Within PBEsol, the Va_Hf⁰ defect in orthorhombic SnHfO4 [No. 65] (24-atom cell) is found to have a mean outward shift of the defect site's first shell of neighbours of 0.145 Å and a largest shift of a host atom of 0.169 Å.
Within r2SCAN, the Va_N⁰ defect (site 1 of 3) in trigonal GaAl5N6 [No. 157] (36-atom cell) is found to have a mean outward shift of the defect site's first shell of neighbours of -0.040 Å and a largest shift of a host atom of 0.084 Å.
The Va_N⁰ defect in rhombohedral MgGeN2 [No. 166] (28-atom cell) was studied in PBEsol, where its mean outward shift of the defect site's first shell of neighbours equals 0.022 Å and its largest shift of a host atom equals 0.053 Å.
The Va_O⁰ defect (3-fold site) in tetragonal SnSiO4 [No. 113] (24-atom cell) was studied in LDA, where its mean outward shift of the defect site's first shell of neighbours equals -0.036 Å and its largest shift of a host atom equals 0.575 Å.
The Va_S⁰ defect (next to 3 Mo) in hexagonal TiMoS4 [No. 187] (24-atom cell) was studied in PBE+D3(BJ), where its mean outward shift of the defect site's first shell of neighbours equals -0.016 Å and its largest shift of a host atom equals 0.078 Å.
The Va_Al⁰ defect in orthorhombic Sc3AlN4 [No. 47] (under +0.75% of biaxial strain in the (100) plane ({110} on the underlying cubic axes), 32-atom cell) was studied in PBEsol, where its mean outward shift of the defect site's first shell of neighbours equals 0.183 Å and its largest shift of a host atom equals 0.258 Å.
The Va_Si⁰ defect (next to 3 C and 1 Si) in trigonal SnSi4C [No. 156] (under -1.6% of biaxial strain in the (0001) plane (on the ordered crystal's own axes), 24-atom cell) was studied in PBEsol, where its mean outward shift of the defect site's first shell of neighbours equals -0.419 Å and its largest shift of a host atom equals 1.891 Å.
Within PBE, the Va_C⁰ defect in rhombohedral CrNbC2 [No. 166] (28-atom cell) is found to have a mean outward shift of the defect site's first shell of neighbours of 0.147 Å and a largest shift of a host atom of 0.211 Å.
The Mo_Ta⁰ defect in trigonal TaMoS3Se [No. 156] (24-atom cell) was studied in PBE+D3(BJ), where its mean outward shift of the defect site's first shell of neighbours equals -0.029 Å and its largest shift of a host atom equals 0.031 Å.
The Va_S⁰ defect (next to 2 Ge and 1 Sn) in monoclinic SnSiGe2S4Se4 [No. 6] (24-atom cell) was studied in r²SCAN+D3(BJ), where its mean outward shift of the defect site's first shell of neighbours equals 0.138 Å and its largest shift of a host atom equals 0.801 Å.
The Va_O⁰ defect (next to 1 Ge, 1 Si and 1 Sn) in orthorhombic Sn2GeSiO8 [No. 65] (24-atom cell) was studied in PBEsol, where its mean outward shift of the defect site's first shell of neighbours equals -0.171 Å and its largest shift of a host atom equals 0.786 Å.
Within PBE+D3(BJ), a neutral Ta vacancy in TaWSe4 [P-6m2] (24-atom cell) is found to have a mean outward shift of the defect site's first shell of neighbours of 0.006 Å and a largest shift of a host atom of 0.088 Å.